Task: estimate the DFT (PBEsol) result for the band of the antisymmetric Pt-O stretch of O bonded to three Pt (2 modes per cell) at the reacting site after the step RuO4 → RuO3* + O* on clean Pt(111) (cell area 1.1 nm²) (remark: such values missed their lab check in r2SCAN+rVV10; the product may have lower forms).
Answer: ω$_{harm}$ (intensity-weighted mean) 399 1/cm